Simulation summary

SnGaMg6 (Amm2); DFT-r2SCAN; mean Bader basin volume (Mg) 10.3 Å³; mean Bader basin volume (Ga) 40.5 Å³; mean Bader basin volume (Sn) 48.1 Å³